First-principles data

1. Cs5BaPd9Se12 [Fmm2]: DFT-r2SCAN calculated band gap 0.00 eV